Calculated properties

Formula & Space group & Theory & Remark & Result & measured \\
\hline
Ag4RhF7 & F-43m & r²SCAN & has imaginary modes & high-frequency dielectric constant 3.47; real part of the refractive index 1.86; birefringence δ 0.000; reflectance R (hν < E$_{g}$) 0.091; clamped-ion polarisability 23.8 Å³ per formula unit; maximum polar-mode LO frequency ω$_{LO}$ 546 cm⁻¹ & - \\
CaF2 & Fm-3m & HSE06 & - & high-frequency dielectric constant 2.12; real part of the refractive index 1.45; birefringence δ 0.000; reflectance R (hν < E$_{g}$) 0.034; clamped-ion polarisability 2.60 Å³ per formula unit & electronic permittivity = 2.047 (fluorite, 80 K), refractive index = 1.4338 (polycrystal, at 589 nm, 297 K, hot-pressed, 99.998% dense, spectrometer); CaF2 (Fm-3m): size of the birefringence = 0.0025 (evaporated film, from columnar microstructure, optic axis normal to film) \\
Hf2Ni2InBi & I-42d & r²SCAN & - & high-frequency dielectric constant 20.6; lattice contribution to the static dielectric constant 5.29; real part of the refractive index 4.54; birefringence δ 0.024; reflectance R (hν < E$_{g}$) 0.408; clamped-ion polarisability 24.0 Å³ per formula unit & - \\
WY$_{2}$Ba$_{3}$O$_{9}$ & Immm & HSE06 & - & high-frequency dielectric constant 4.08; real part of the refractive index 2.02; birefringence δ 0.001; reflectance R (hν < E$_{g}$) 0.114; clamped-ion polarisability 28.2 Å³ per formula unit & - \\
LiSi$_{2}$B & P4$_{2}$/nmc & r²SCAN & - & high-frequency dielectric constant 14.6; lattice contribution to the static dielectric constant 3.84; real part of the refractive index 3.82; birefringence δ 0.257; reflectance R (hν < E$_{g}$) 0.343; clamped-ion polarisability 10.0 Å³ per formula unit & - \\
ZnFeF$_{5}$·2H$_{2}$O & Imma & HSE06 & - & high-frequency dielectric constant 2.28; real part of the refractive index 1.51; birefringence δ 0.030; reflectance R (hν < E$_{g}$) 0.041; clamped-ion polarisability 9.30 Å³ per formula unit & - \\
Cu$_{3}$SrO$_{4}$ & Cmmm & HSE06 & - & high-frequency dielectric constant 4.38; real part of the refractive index 2.09; birefringence δ 0.508; reflectance R (hν < E$_{g}$) 0.125; clamped-ion polarisability 13.4 Å³ per formula unit & - \\
MgGeIrO$_{6}$ & P$\bar{3}$1c & HSE06 & - & high-frequency dielectric constant 7.06; real part of the refractive index 2.66; birefringence δ 0.626; reflectance R (hν < E$_{g}$) 0.205; clamped-ion polarisability 15.3 Å³ per formula unit & - \\
NbKF$_{6}$ & P4$_{2}$/mcm & HSE06 & - & high-frequency dielectric constant 2.00; real part of the refractive index 1.41; birefringence δ 0.007; reflectance R (hν < E$_{g}$) 0.029; clamped-ion polarisability 7.98 Å³ per formula unit & - \\
Ca$_{2}$LiSiN$_{3}$ & P2$_{1}$/c & HSE06 & - & high-frequency dielectric constant 4.49; real part of the refractive index 2.12; birefringence δ 0.032; reflectance R (hν < E$_{g}$) 0.129; clamped-ion polarisability 11.3 Å³ per formula unit & - \\
MgCu$_{6}$La$_{4}$S$_{10}$ & P$\bar{1}$ & r²SCAN & - & high-frequency dielectric constant 8.13; lattice contribution to the static dielectric constant 10.2; real part of the refractive index 2.85; birefringence δ 0.095; reflectance R (hν < E$_{g}$) 0.231; clamped-ion polarisability 68.5 Å³ per formula unit & - \\
ZnS & P3m1 & r²SCAN & - & high-frequency dielectric constant 5.41; lattice contribution to the static dielectric constant 3.06; real part of the refractive index 2.33; birefringence δ 0.011; reflectance R (hν < E$_{g}$) 0.159; clamped-ion polarisability 5.56 Å³ per formula unit & ZnS (phase not stated): electronic permittivity = 5.13, refractive index = 2.35 (at 589 nm, 293 K); ZnS (wurtzite, P63mc): size of the birefringence = 0.004 (single crystal, at 1400 nm) \\
LaHBr$_{2}$ & P6$_{3}$/mmc & HSE06 & - & high-frequency dielectric constant 3.97; real part of the refractive index 1.99; birefringence δ 0.218; reflectance R (hν < E$_{g}$) 0.110; clamped-ion polarisability 12.0 Å³ per formula unit & - \\
SrCaSeS & R3m & r2SCAN and r2SCAN+rVV10 & - & high-frequency dielectric constant 4.70; lattice contribution to the static dielectric constant 5.82; real part of the refractive index 2.17; birefringence δ 0.002; reflectance R (hν < E$_{g}$) 0.136; clamped-ion polarisability 14.0 Å³ per formula unit & - \\
SmZn3P3 & P63/mmc & r²SCAN & has imaginary modes & high-frequency dielectric constant 12.4; real part of the refractive index 3.53; birefringence δ 0.050; reflectance R (hν < E$_{g}$) 0.312; clamped-ion polarisability 26.1 Å³ per formula unit; maximum polar-mode LO frequency ω$_{LO}$ 359 cm⁻¹ & - \\
CdHoCsTe$_{3}$ & Cmcm & r2SCAN and r2SCAN+rVV10 & - & high-frequency dielectric constant 6.08; lattice contribution to the static dielectric constant 5.65; real part of the refractive index 2.47; birefringence δ 0.414; reflectance R (hν < E$_{g}$) 0.179; clamped-ion polarisability 33.0 Å³ per formula unit & - \\
C$_{9}$H$_{7}$BrCuN$_{3}$O$_{2}$ & P$\bar{1}$ & r2SCAN and r2SCAN+rVV10 & - & high-frequency dielectric constant 3.63; lattice contribution to the static dielectric constant 1.26; real part of the refractive index 1.90; birefringence δ 0.545; reflectance R (hν < E$_{g}$) 0.097; clamped-ion polarisability 26.1 Å³ per formula unit & - \\
Ti$_{7}$Ca$_{2}$O$_{16}$ & R$\bar{3}$ & HSE06 & - & high-frequency dielectric constant 5.51; real part of the refractive index 2.35; birefringence δ 0.061; reflectance R (hν < E$_{g}$) 0.162; clamped-ion polarisability 37.3 Å³ per formula unit & - \\
Ti$_{2}$Ca$_{2}$BaO$_{7}$ & I4/mmm & HSE06 & - & high-frequency dielectric constant 4.56; real part of the refractive index 2.14; birefringence δ 0.010; reflectance R (hν < E$_{g}$) 0.131; clamped-ion polarisability 19.6 Å³ per formula unit & - \\
PdGeTeO6 & P-31c & HSE06 & - & high-frequency dielectric constant 4.47; real part of the refractive index 2.11; birefringence δ 0.060; reflectance R (hν < E$_{g}$) 0.128; clamped-ion polarisability 13.2 Å³ per formula unit & - \\
Ca6Sn2NF & Fm-3m & r²SCAN & - & high-frequency dielectric constant 14.4; lattice contribution to the static dielectric constant 14.1; real part of the refractive index 3.80; birefringence δ 0.000; reflectance R (hν < E$_{g}$) 0.340; clamped-ion polarisability 45.6 Å³ per formula unit & - \\
CrLi$_{5}$Cl$_{8}$ & Cmmm & HSE06 & - & high-frequency dielectric constant 2.98; real part of the refractive index 1.73; birefringence δ 0.039; reflectance R (hν < E$_{g}$) 0.071; clamped-ion polarisability 25.2 Å³ per formula unit & - \\
LiUN2 & I41/amd & HSE06 & - & high-frequency dielectric constant 7.62; real part of the refractive index 2.76; birefringence δ 0.029; reflectance R (hν < E$_{g}$) 0.219; clamped-ion polarisability 8.78 Å³ per formula unit & - \\
Sc6SeO12 & R-3 & HSE06 & - & high-frequency dielectric constant 4.14; real part of the refractive index 2.03; birefringence δ 0.040; reflectance R (hν < E$_{g}$) 0.116; clamped-ion polarisability 25.4 Å³ per formula unit & - \\
W$_{2}$CuYBa$_{4}$O$_{12}$ & P4/mmm & r²SCAN & has imaginary modes & high-frequency dielectric constant 5.24; real part of the refractive index 2.29; birefringence δ 0.004; reflectance R (hν < E$_{g}$) 0.154; clamped-ion polarisability 40.4 Å³ per formula unit; maximum polar-mode LO frequency ω$_{LO}$ 696 cm⁻¹ & - \\
YSeO$_{3}$F & P2$_{1}$/c & HSE06 & - & high-frequency dielectric constant 3.23; real part of the refractive index 1.80; birefringence δ 0.151; reflectance R (hν < E$_{g}$) 0.081; clamped-ion polarisability 8.24 Å³ per formula unit & - \\
Hf$_{3}$Gd$_{4}$O$_{12}$ & P$\bar{1}$ & HSE06 & - & high-frequency dielectric constant 4.00; real part of the refractive index 2.00; birefringence δ 0.030; reflectance R (hν < E$_{g}$) 0.111; clamped-ion polarisability 30.5 Å³ per formula unit & - \\
Mo$_{2}$Te$_{3}$Se & P3m1 & HSE06 & - & high-frequency dielectric constant 14.5; real part of the refractive index 3.81; birefringence δ 1.423; reflectance R (hν < E$_{g}$) 0.342; clamped-ion polarisability 28.5 Å³ per formula unit & - \\
Ti$_{3}$Y$_{4}$O$_{12}$ & P$\bar{1}$ & HSE06 & - & high-frequency dielectric constant 4.16; real part of the refractive index 2.04; birefringence δ 0.091; reflectance R (hν < E$_{g}$) 0.117; clamped-ion polarisability 29.4 Å³ per formula unit & - \\
WIn$_{2}$Ba$_{3}$O$_{9}$ & Immm & HSE06 & - & high-frequency dielectric constant 4.22; real part of the refractive index 2.05; birefringence δ 0.004; reflectance R (hν < E$_{g}$) 0.119; clamped-ion polarisability 26.8 Å³ per formula unit & - \\
Y$_{2}$GeTaN$_{5}$ & Cmc2$_{1}$ & r²SCAN & has imaginary modes & high-frequency dielectric constant 8.55; real part of the refractive index 2.92; birefringence δ 0.365; reflectance R (hν < E$_{g}$) 0.240; clamped-ion polarisability 18.6 Å³ per formula unit; maximum polar-mode LO frequency ω$_{LO}$ 866 cm⁻¹ & - \\
Cu$_{2}$RbBr$_{3}$ & Cmcm & HSE06 & - & high-frequency dielectric constant 3.39; real part of the refractive index 1.84; birefringence δ 0.046; reflectance R (hν < E$_{g}$) 0.088; clamped-ion polarisability 17.2 Å³ per formula unit & - \\